Simulation summary

Ca2RuTaO6 (C2/m) by MS-PBEl (remark: doubtful: it includes the strain energy of another functional's geometry) => formation energy -2.40 eV/atom
SrLiSeF (P4/nmm) by HSE06 => theoretical band gap 4.13 eV